We ran PBEsol ΔSCF on r2SCAN+rVV10 geometries on a surface Rh atom (bonded to 9 Rh, and to O and Ru of the adsorbate; 0.1 Å above the adsorbate-free surface's top heavy atom) beside reacted RuO4 (split into O3Ru (on Rh) and O (on Rh)) on clean (111) surface of rhodium (at a coverage of 1.01/nm²) (remark: its lab check passed, but had no case like this; other products may be lower) and found that its Fermi-referenced Rh 3d5/2 XPS binding energy calibrated to a single measured peak is 307.19 eV and its Rh 3d5/2 core-level shift with respect to the substrate line is -0.03 eV.